GGA-PBEsol gives 4H hexagonal Ag (-1% uniaxial strain along [0001]) a calculated band gap of 0.0 eV. Experimentally, unstrained Ag (Fm-3m) has a band gap of 0 eV (a metal, no gap). GW (G0W0 from PBE) gives orthorhombic Ge1 O4 Zr1 (space group Cmmm) a calculated band gap of 3.0 eV. TPSS gives hexagonal Ir6 Ti1 W1 (space group P-6m2) a calculated band gap of 0.0 eV. r2SCAN+D3(BJ) gives triclinic C$_{18}$H$_{16}$N$_2$O$_4$ (space group P-1) (at 4.5 GPa) a calculated band gap of 2.4 eV. GGA-PBEsol gives Heusler MnCo$_2$Si (space group Fm-3m) (-2% biaxial strain in the (111) plane) a calculated band gap of 0.0 eV. Experimentally, unstrained MnCo2Si (full-Heusler, Fm-3m) has a band gap of 0 eV (metallic, no gap). DD-r2SCANH gives Ca2PbBr6 (space group P-31m) a calculated band gap of 5.7 eV. HSE predicts that orthorhombic O12 Sn3 Sr1 Ti4 (space group Amm2) (-0.5% uniaxial strain along [010]) has a calculated band gap of 2.4 eV. HSE predicts that SiGe4 (space group R-3m) (at 3 GPa) has a calculated band gap of 1.0 eV. In experiments on Ge0.8Si0.2 (alloy, Fd-3m) at ambient pressure, the band gap is 0.86 eV (single crystal).